First-principles data

Compound  System  Method  Result
the gas-phase abstraction Ru(CH2CHCHCH2)(PhEt) + O → Ru(cyclo[C(CHCH3)CHCHCHCHCH])(CH2CHCHCH2) + OH  PhEt: ethylbenzene  ωB97X-D3(BJ)  charge on Ru in the first product from Hirshfeld population analysis 0.33 e; new O–H bond length in the second product 0.98 angstrom; Mayer's bond order for the new oxygen-hydrogen bond in the second-listed product 0.99; partial atomic charge of oxygen in the second product (Hirshfeld method) -0.17 e
vapor-phase abstraction reaction of RuH2(PF3)4 with hydrogen atoms producing RuH(PF3)4 and H2  -  ωB97X-D3(BJ)  charge on Ru in the first product from Hirshfeld population analysis -0.03 e; r(H-H) for the newly formed bond in product 2 0.76 angstrom; Mayer bond order (MBO) of the H–H bond formed in the second product 1.00